Computed values

crystal & space group & system & theory & remark & result \\
\hline
α-SiO2(0001) (quartz) with 9.7 geminal Si–OH groups per nm² & - & Ga atom (bonded to 3 C, and to O of the surface) of intact adsorbed GaMe3, coverage 0.70 per nm² & r2SCAN+rVV10 & - & shortest bond length Ga-C 1.96 Å; longest bond length Ga-C 2.00 Å; bond length Ga-O (to the surface) 2.23 Å; height above the adsorbate-free surface's top heavy atom 2.0 Å \\
LuCuSn & No. 186 & r2SCAN structure & LAK + Boltzmann transport with a constant relaxation time & the same calculation in r2SCAN missed its lab check on Hall coefficients for a constant mean free path; the mean Hall coefficient's sign depends on the scattering that is assumed; so anisotropic that a polycrystal's value can lie far from the mean & ordinary weak-field Hall coefficient at 295 K (negative if electron-like) (field along a) 17.5 ×10⁻¹⁰ m³/C; ordinary weak-field Hall coefficient at 295 K (negative if electron-like) (field along c) 27.2 ×10⁻¹⁰ m³/C; ordinary weak-field Hall coefficient at 295 K (negative if electron-like) (averaged over directions) 20.7 ×10⁻¹⁰ m³/C \\